First-principles data

| Compound | Space group | System | Functional | Remark | Result |
|---|---|---|---|---|---|
| Ta3Ti2VC6 | P-1 | Hf_Ta (site 2 of 2), 1/6 substitution | mBEEF | doubtful: it includes the strain energy of another functional's geometry | substitution energy -0.69 eV |
| BaCu2O2 | I4_1/amd | Zn_Cu, 1/12 substitution | r2SCAN meta-GGA | doubtful: the moment doesn't fit the electron count, so bands are partly filled on this k-mesh | net spin moment of the cell 0.779 μB; largest spin moment on one atom 0.087 μB |
| Li2PdBr6 | P-31m | sheet, 1 layer | r2SCAN+D3(BJ) | - | ionization energy 7.44 eV |
| Ba2Au5Ag5 | Pmmm | Ca_Ba (next to 12 Ag and 6 Au), 1/4 substitution | r2SCAN meta-GGA | - | density of states within about 0.4 eV of the Fermi level 0.359 states/eV per atom |
| CuNbO3 | P-1 | (010) surface, 18.0 Å film | HISS | doubtful: it includes the strain energy of another functional's geometry | surface energy 0.61 J/m2 |
| WCrB | Pnma | neutral W vacancy, 24-atom cell | r2SCAN meta-GGA | - | mean outward shift of the defect site's first shell of neighbours -0.026 Å; largest shift of a host atom 0.045 Å |
| Yb2InGe2 | P4/mbm | Al_In, 1/6 substitution | DFT (PBEsol) | doubtful: two programs disagree under PBEsol | density of states within about 0.4 eV of the Fermi level 4.590 states/eV per atom |
| CrCo7 | Fm-3m | Cr_Co^× (next to 10 Co and 2 Cr), 32-atom supercell | DFT (PBEsol) | doubtful | density of states within about 0.4 eV of the Fermi level 1.401 states/eV per atom; spin polarisation near the Fermi level -27.00 %; net spin moment of the cell 26.08 μB; largest spin moment on one atom 1.568 μB |